Task: estimate the LDA result for InAlSe<sub>3</sub> in R32, rhombohedral.
Answer: elastic stiffness coefficient c<sub>44</sub> 22.72 GPa, maximum zone-centre vibrational frequency of the computational cell 296.1 cm-1, polycrystalline Poisson's ratio ν (Hill average) 0.334, v<sub>L</sub> (polycrystal) 4.474 km s⁻¹, polycrystalline transverse sound velocity 2.232 km s⁻¹ and elastic-constant Debye temperature T<sub>D</sub> 264.2 K

Task: estimate the WC result for PbSnSSe in R3m, rhombohedral.
Answer: elastic stiffness coefficient c<sub>44</sub> 51.84 GPa, polycrystalline Poisson's ratio ν (Hill average) 0.264, v<sub>L</sub> (polycrystal) 3.862 km s⁻¹, polycrystalline transverse sound velocity 2.187 km s⁻¹ and elastic-constant Debye temperature T<sub>D</sub> 242.7 K

Task: estimate the MACE-MPA-0 (machine-learned potential) result for Mg<sub>2</sub>CdZn<sub>2</sub>O<sub>5</sub> in R3m, rhombohedral.
Answer: elastic stiffness coefficient c<sub>44</sub> 29.91 GPa and polycrystalline Poisson's ratio ν (Hill average) 0.345

Q: What does PET-MAD-S 1.6 (machine-learned potential) give for InAl4P2As3 in R3m?
A: The elastic stiffness coefficient c<sub>44</sub> is 33.86 GPa.

Q: What does PET-OMat-S (machine-learned potential) give for HfTiSbP in P6<sub>3</sub>mc, hexagonal?
A: The elastic stiffness coefficient c<sub>44</sub> is 103.7 GPa.

Q: What does MACE-MPA-0 (machine-learned potential) give for Ti4MoW3C4N4 in P3m1?
A: The elastic stiffness coefficient c<sub>44</sub> is 21.88 GPa, the maximum zone-centre vibrational frequency of the computational cell is 462.5 cm-1, the alloy formation enthalpy from the P3m1 parent compounds TiWCN and TiMoCN is 2.890 meV/atom and the polycrystalline Poisson's ratio ν (Hill average) is 0.384.

Task: estimate the MACE-MPA-0 (machine-learned potential) result for Al<sub>2</sub>PAs in R3m, rhombohedral.
Answer: elastic stiffness coefficient c<sub>44</sub> 34.74 GPa

Q: What does MACE-MPA-0 (machine-learned potential) give for Cd<sub>2</sub>Zn<sub>2</sub>Sn<sub>3</sub>GeO<sub>12</sub> in R3, rhombohedral?
A: The elastic stiffness coefficient c<sub>44</sub> is 8.40 GPa, the maximum zone-centre vibrational frequency of the computational cell is 606.7 cm-1, the alloy formation enthalpy from the R3 parent compounds CdZnSn<sub>2</sub>O<sub>6</sub> and CdZnGe<sub>2</sub>O<sub>6</sub> is 11.84 meV/atom and the polycrystalline Poisson's ratio ν (Hill average) is 0.400.

Task: estimate the MACE-MPA-0 (machine-learned potential) result for WSiC<sub>2</sub> in P6<sub>3</sub>mc, hexagonal.
Answer: elastic stiffness coefficient c<sub>44</sub> 68.94 GPa, polycrystalline Poisson's ratio ν (Hill average) 0.284, v<sub>L</sub> (polycrystal) 5.619 km s⁻¹, polycrystalline transverse sound velocity 3.087 km s⁻¹ and elastic-constant Debye temperature T<sub>D</sub> 451.8 K

Q: What does SevenNet-0 (machine-learned potential) give for Y<sub>3</sub>Al<sub>2</sub>InN<sub>6</sub> in P3m1, trigonal?
A: The elastic stiffness coefficient c<sub>44</sub> is 38.22 GPa, the maximum zone-centre vibrational frequency of the computational cell is 797.0 cm-1 and the alloy formation enthalpy from the P3m1 parent compounds YAlN<sub>2</sub> and YInN<sub>2</sub> is 12.90 meV/atom.

Q: What does PET-MAD-S 1.6 (machine-learned potential) give for TiNb<sub>2</sub>MoN<sub>4</sub> in P-6m2, hexagonal?
A: The elastic stiffness coefficient c<sub>44</sub> is 211.6 GPa, the polycrystalline Poisson's ratio ν (Hill average) is 0.196, the v<sub>L</sub> (polycrystal) is 8.281 km s⁻¹, the polycrystalline transverse sound velocity is 5.092 km s⁻¹ and the elastic-constant Debye temperature T<sub>D</sub> is 767.5 K.

Task: estimate the PET-MAD-S 1.6+D3(BJ) (machine-learned potential) result for ZnSiN<sub>2</sub> in P3m1, trigonal.
Answer: elastic stiffness coefficient c<sub>44</sub> 83.27 GPa

Task: estimate the PET-OMat-S (machine-learned potential) result for RuPd<sub>2</sub>NiGe<sub>2</sub> in P-4m2, tetragonal.
Answer: elastic stiffness coefficient c<sub>44</sub> 26.65 GPa, polycrystalline Poisson's ratio ν (Hill average) 0.390, v<sub>L</sub> (polycrystal) 4.601 km s⁻¹, polycrystalline transverse sound velocity 1.955 km s⁻¹ and elastic-constant Debye temperature T<sub>D</sub> 268.5 K

Task: estimate the PET-OMat-S (machine-learned potential) result for Fe<sub>4</sub>Mn<sub>3</sub>Pt in P4/mmm, tetragonal.
Answer: elastic stiffness coefficient c<sub>44</sub> 122.5 GPa and maximum zone-centre vibrational frequency of the computational cell 291.7 cm-1

Task: estimate the MACE-MPA-0+D3(BJ) (machine-learned potential) result for In<sub>2</sub>TeSe in R3m, rhombohedral.
Answer: elastic stiffness coefficient c<sub>44</sub> 9.84 GPa and polycrystalline Poisson's ratio ν (Hill average) 0.262

Q: What does PET-OMat-S (machine-learned potential) give for NiCdSn<sub>2</sub> in P-3m1, trigonal?
A: The elastic stiffness coefficient c<sub>44</sub> is 28.84 GPa, the polycrystalline Poisson's ratio ν (Hill average) is 0.306, the v<sub>L</sub> (polycrystal) is 3.625 km s⁻¹, the polycrystalline transverse sound velocity is 1.916 km s⁻¹ and the elastic-constant Debye temperature T<sub>D</sub> is 227.8 K.

Task: estimate the PBEsol result for GeSi<sub>3</sub> in P3m1, trigonal.
Answer: elastic stiffness coefficient c<sub>44</sub> 45.91 GPa, polycrystalline Poisson's ratio ν (Hill average) 0.226, v<sub>L</sub> (polycrystal) 7.249 km s⁻¹, polycrystalline transverse sound velocity 4.312 km s⁻¹ and elastic-constant Debye temperature T<sub>D</sub> 518.5 K

Q: What does MACE-MPA-0 (machine-learned potential) give for CuInGe<sub>2</sub>O<sub>6</sub> in R3, rhombohedral?
A: The elastic stiffness coefficient c<sub>44</sub> is 36.96 GPa, the maximum zone-centre vibrational frequency of the computational cell is 602.7 cm-1, the polycrystalline Poisson's ratio ν (Hill average) is 0.315, the v<sub>L</sub> (polycrystal) is 5.811 km s⁻¹, the polycrystalline transverse sound velocity is 3.020 km s⁻¹ and the elastic-constant Debye temperature T<sub>D</sub> is 449.5 K.

Task: estimate the PET-MAD-S 1.6 (machine-learned potential) result for WMoN<sub>2</sub> in P3m1, trigonal.
Answer: elastic stiffness coefficient c<sub>44</sub> 42.60 GPa, polycrystalline Poisson's ratio ν (Hill average) 0.377, v<sub>L</sub> (polycrystal) 5.520 km s⁻¹, polycrystalline transverse sound velocity 2.457 km s⁻¹ and elastic-constant Debye temperature T<sub>D</sub> 362.1 K

Task: estimate the PET-MAD-S 1.6 (machine-learned potential) result for Na<sub>4</sub>MgTe<sub>2</sub>Br<sub>2</sub> in I4/mmm, tetragonal.
Answer: elastic stiffness coefficient c<sub>44</sub> 14.90 GPa and maximum zone-centre vibrational frequency of the computational cell 282.4 cm-1

Task: estimate the SevenNet-0 (machine-learned potential) result for Cu<sub>2</sub>InGaO<sub>4</sub> in P-3m1, trigonal.
Answer: elastic stiffness coefficient c<sub>44</sub> 13.66 GPa

Q: What does PET-MAD-S 1.6 (machine-learned potential) give for Zn<sub>2</sub>CdF<sub>2</sub>Br<sub>4</sub> in I4/mmm, tetragonal?
A: The elastic stiffness coefficient c<sub>44</sub> is 7.91 GPa, the maximum zone-centre vibrational frequency of the computational cell is 537.6 cm-1, the polycrystalline Poisson's ratio ν (Hill average) is 0.324, the v<sub>L</sub> (polycrystal) is 3.637 km s⁻¹, the polycrystalline transverse sound velocity is 1.857 km s⁻¹ and the elastic-constant Debye temperature T<sub>D</sub> is 213.3 K.

Q: What does PET-OMAD-S (machine-learned potential) give for In<sub>2</sub>GaAlSb<sub>4</sub> in P-42m, tetragonal?
A: The elastic stiffness coefficient c<sub>44</sub> is 30.33 GPa, the polycrystalline Poisson's ratio ν (Hill average) is 0.275 and the Vickers hardness predicted by an empirical model is 3.506 GPa.

Task: estimate the SevenNet-l3i5 (machine-learned potential) result for Mg3ZnSi4N8 in R-3m.
Answer: elastic stiffness coefficient c<sub>44</sub> 80.45 GPa, maximum zone-centre vibrational frequency of the computational cell 774.7 cm-1, alloy formation enthalpy from the R-3m parent compounds ZnSiN<sub>2</sub> and MgSiN<sub>2</sub> -10.28 meV/atom, polycrystalline Poisson's ratio ν (Hill average) 0.269, v<sub>L</sub> (polycrystal) 9.359 km s⁻¹ and polycrystalline transverse sound velocity 5.263 km s⁻¹

Task: estimate the MACE-MPA-0 (machine-learned potential) result for MgZnSiGeO<sub>6</sub> in R3, rhombohedral.
Answer: elastic stiffness coefficient c<sub>44</sub> 54.53 GPa, maximum zone-centre vibrational frequency of the computational cell 706.9 cm-1, alloy formation enthalpy from the R3 parent compounds MgZnGe<sub>2</sub>O<sub>6</sub> and MgZnSi<sub>2</sub>O<sub>6</sub> 3.163 meV/atom, polycrystalline Poisson's ratio ν (Hill average) 0.291, v<sub>L</sub> (polycrystal) 7.599 km s⁻¹ and polycrystalline transverse sound velocity 4.128 km s⁻¹

Task: estimate the SevenNet-0+D3(BJ) (machine-learned potential) result for NaMo<sub>3</sub>S<sub>3</sub> in P6<sub>3</sub>/m, hexagonal.
Answer: elastic stiffness coefficient c<sub>44</sub> 15.85 GPa

Task: estimate the Stillinger-Weber (force field) result for CdHgSTe in P3m1, trigonal.
Answer: elastic stiffness coefficient c<sub>44</sub> 21.16 GPa, polycrystalline Poisson's ratio ν (Hill average) 0.308, v<sub>L</sub> (polycrystal) 3.350 km s⁻¹, polycrystalline transverse sound velocity 1.764 km s⁻¹ and elastic-constant Debye temperature T<sub>D</sub> 191.2 K

Q: What does PET-OMAD-S+D3(BJ) (machine-learned potential) give for BiSbSTe<sub>2</sub> in R3m, rhombohedral?
A: The elastic stiffness coefficient c<sub>44</sub> is 34.65 GPa and the polycrystalline Poisson's ratio ν (Hill average) is 0.292.

Task: estimate the PBE result for Ag<sub>3</sub>ClF<sub>2</sub> in I4/mmm, tetragonal (remark: doubtful: the cell is unstable against strain in DFT).
Answer: elastic stiffness coefficient c<sub>44</sub> 1.25 GPa and polycrystalline Poisson's ratio ν (Hill average) 0.442

Task: estimate the PET-OMat-S (machine-learned potential) result for ZrTi<sub>4</sub>N<sub>5</sub> in I4/m, tetragonal.
Answer: elastic stiffness coefficient c<sub>44</sub> 124.1 GPa

Q: What does MACE-MPA-0 (machine-learned potential) give for YSi<sub>2</sub>TaO<sub>8</sub> in I-4m2, tetragonal?
A: The elastic stiffness coefficient c<sub>44</sub> is 76.45 GPa, the polycrystalline Poisson's ratio ν (Hill average) is 0.307, the v<sub>L</sub> (polycrystal) is 7.494 km s⁻¹, the polycrystalline transverse sound velocity is 3.953 km s⁻¹ and the elastic-constant Debye temperature T<sub>D</sub> is 584.3 K.

Task: estimate the PET-OMat-S (machine-learned potential) result for In4Ga2As5Sb in P3m1.
Answer: elastic stiffness coefficient c<sub>44</sub> 23.52 GPa, polycrystalline Poisson's ratio ν (Hill average) 0.269 and Vickers hardness predicted by an empirical model 4.002 GPa